Simulation summary

crystal; system; theory; remark; result
polar orthorhombic (Pca21) ZrO2 with Ca on 3.12% of the cation sites and compensating vacancies on 1.56% of the O sites; (001) film at +3% biaxial strain, one quasi-random Zr31CaO63 cell, uniform polarization reversal with the polar and spacer layers swapping roles; HSE06 on r2SCAN+rVV10 geometries; -; computed electronic band gap (at the transition state) 5.05 eV
anatase TiO2 supercell of 8 formula units with 1 Ti replaced by Ba and 2 H added interstitially; lowest arrangement found, stress-free, space group Cm; HSE06 on r2SCAN+rVV10 geometries; not checked against measurements; computed electronic band gap 3.40 eV
parallel bilayer of GaSe-type AlTe on InSe in AbbA CaaC stacking; sites lettered from the bottom, anions in capitals, strained to a common lattice; r2SCAN+rVV10; not checked against measurements; computed electronic band gap 1.33 eV
wurtzite-structure GaN with 16.7% of its cation sites occupied by Y; (0001) film at -3% biaxial strain, one quasi-random Ga40Y8N48 cell; r2SCAN; the same calculation in HSE06 missed its lab check; computed electronic band gap (counting any defect levels) 2.39 eV
wurtzite ZnO with Y on 8.33% of the cation sites and compensating vacancies on 4.17% of the cation sites; stress-free, one quasi-random Zn42Y4O48 cell; PBEsol; the same calculation in HSE06 missed its lab check; computed electronic band gap (counting any defect levels) 0.91 eV
tetragonal P42/nmc HfO2 with Y and Nb substituting 6.25% and 6.25% of the cations, respectively; clamped to the polar phase's (001) plane at 0% biaxial strain, in its own lowest orientation, one quasi-random Hf28Y2Nb2O64 cell; r2SCAN+rVV10; "not checked against measurements; the tetragonal cell is distorted, and is tetragonal only on average"; computed electronic band gap (counting any defect levels) 3.78 eV
Mg-Hf co-doped wurtzite AlN with 16.7% Mg and 16.7% Hf on the cation sites; (0001) film at +3% biaxial strain, one quasi-random Al32Mg8Hf8N48 cell; HSE06 on r2SCAN+rVV10 geometries; this method missed its lab check; computed electronic band gap (counting any defect levels) 3.18 eV
vacancy-compensated Ca-doped Pca2₁ ZrO2, Ca on 6.25% of cation sites and vacancies on 3.12% of O sites; stress-free, one quasi-random Zr30Ca2O62 cell; r2SCAN; "not checked against measurements; the polar phase is strongly distorted"; computed electronic band gap (counting any defect levels) 4.22 eV
Y-doped tetragonal (P42/nmc) HfO2 with Y on 6.25% of cation sites and compensating vacancies on 1.56% of O sites; clamped to the polar phase's (111) plane at +2% biaxial strain, in its own lowest orientation, one quasi-random Hf30Y2O63 cell; LDA; "not checked against measurements; the tetragonal cell is distorted, and is tetragonal only on average"; computed electronic band gap (counting any defect levels) 4.27 eV
vacancy-compensated Ba-doped Pca2₁ ZrO2, Ba on 3.12% of cation sites and vacancies on 1.56% of O sites; (111) film at +2% biaxial strain, one quasi-random Zr31BaO63 cell; HSE06 on r2SCAN+rVV10 geometries; not checked against measurements; computed electronic band gap (counting any defect levels) 5.29 eV
vacancy-compensated Gd-doped Pca2₁ Hf0.5Zr0.5O2, Gd on 6.25% of cation sites and vacancies on 1.56% of O sites; (001) film at +3% biaxial strain, one quasi-random Hf15Zr15Gd2O63 cell; HSE06 on r2SCAN+rVV10 geometries; "not checked against measurements; 4f levels left out"; computed electronic band gap (counting any defect levels) 4.87 eV
Sr/Ta co-substituted rutile TiO2 (1 Sr and 2 Ta per 8 f.u., each replacing one Ti); lowest arrangement found, stress-free, space group Cm; HSE06 on r2SCAN+rVV10 geometries; not checked against measurements; computed electronic band gap 3.95 eV
wurtzite-structure Al0.67Sc0.33N with 2.08% of its cation sites occupied by Y; stress-free, one quasi-random Al31Sc16YN48 cell, lowest unconstrained path found for polarization reversal in 48 formula units; HSE06 on r2SCAN+rVV10 geometries; -; computed electronic band gap (at the transition state) 3.93 eV
Sr5Ti4O13 (Ruddlesden-Popper); (001) film at -1% biaxial strain, space group Ccce; DD-PBE0 on r2SCAN+rVV10 geometries; not checked against measurements; computed electronic band gap 3.47 eV
Zr-substituted perovskite SrTiO3 (6 Zr on Ti sites per 8 formula units); one quasi-random cell, stress-free, space group P21; HSE06 on r2SCAN+rVV10 geometries; not checked against measurements; computed electronic band gap 4.58 eV
GaN, layered hexagonal, buckling suppressed by constraint, B dopant on 16.7% of cation sites; clamped to the wurtzite phase's (0001) plane at -3% biaxial strain, one quasi-random Ga40B8N48 cell; HSE06 on r2SCAN+rVV10 geometries; this method missed its lab check; computed electronic band gap (counting any defect levels) 3.21 eV